Calculated properties

At the DFT-HSE06 level, a substitutional nitrogen impurity (N_O) in amorphous In-Ga-Zn-O of composition In:Ga:Zn = 3:1:2 (at an O site originally bonded to Ga at 1.88 Å, Zn at 1.98 Å, In at 2.11 Å, In at 2.27 Å, Fermi level at the conduction band minimum, against ½N2 and ½O2) (remark: a learned potential made the glass; not checked against measurements, and a related check on crystals missed; one site in one model; may include the glass's own relaxation) shows a ΔE_f (charge +1) of 5.25 eV and a ΔE_f (charge -1) of 3.44 eV. At the DD-PBE0 level, F on O's site in amorphous Ga-Zn oxide (Ga:Zn = 1:1) (at an O site originally bonded to Ga at 1.84 Å, Ga at 1.89 Å, Zn at 1.91 Å, Fermi level at the conduction band minimum, against ½F2 and ½O2) (remark: a learned potential made the glass; not checked against measurements; one site in one model; includes a lasting rearrangement of the glass) shows a ΔE_f (charge +1) of 0.50 eV and a ΔE_f (charge -1) of -0.35 eV. According to r²SCAN+rVV10//rev-vdW-DF2, CH₃NCH_ad on N-term. ε-TaN(10-11) (remark: the same calculation in rev-vdW-DF2 missed its lab check) has an energy of formation from CH₄(g), NH₃(g) and H₂(g) of 0.17 eV. According to RPBE//rev-vdW-DF2, BN on Al/Rh-terminated RhAl(110) (remark: the same calculation in rev-vdW-DF2 missed its lab check) has an energy of formation from BH₃(g), NH₃(g) and H₂(g) of 0.04 eV. According to DFT-HSE06, N_O in amorphous In-Ga oxide (In:Ga = 2:1) (mean over 3 sites with 4 In around the defect's anion, Fermi level at the conduction band minimum, against ½N2 and ½O2) (remark: a learned potential made the glass; not checked against measurements, and a related check on crystals missed) has a ΔE_f (charge -1) of 3.91 eV. At the rev-vdW-DF2 level, Mo((CH₃)₃CN)2/Mo₃Si(110) (Si-terminated) (remark: this method missed its lab check) shows a formation energy referenced to solid Mo and gas-phase CH₄, NH₃ and H₂ of 4.13 eV. At the optB88-vdW//rev-vdW-DF2 level, [CH3][N]1[Si]2[N]([CH3])[C]12[CH3] adsorbed on Co(0001) (remark: the same calculation in rev-vdW-DF2 missed its lab check) shows a ΔE_f [CH₄(g)/NH₃(g)/SiH₄(g)/H₂(g) reference] of 2.24 eV. According to HSE06 (relaxed in HSE06), amorphous Ga₂O₃ with one O atom replaced by N (at an O site originally bonded to Ga at 1.83 Å, Ga at 1.90 Å, Ga at 1.93 Å, Fermi level at the conduction band minimum, against ½N2 and ½O2) (remark: a learned potential made the glass; not checked against measurements, and a related check on crystals missed; one site in one model) has a ΔE_f (charge +1) of 6.34 eV, a ΔE_f (charge 0) of 4.59 eV and a ΔE_f (charge -1) of 3.18 eV.